Formula  Symmetry  Case  Functional  MLIP work of adhesion W_ad with Ru(0001) (MLIP-relaxed structure, no DFT relaxation) [J m⁻²]  Wetting ratio W_ad/2γ with Ru(0001) (ML potential at its own optimized geometry, not DFT-optimized)  γ_int with Ru(0001) (MLIP energy and relaxation, not DFT-relaxed) [J m⁻²]
TiIrGe  Pnma, orthorhombic  partner: Ru(0001), face: (1 0 0)  a learned potential, on a structure that it relaxed and DFT didn't  3.83  0.588  1.75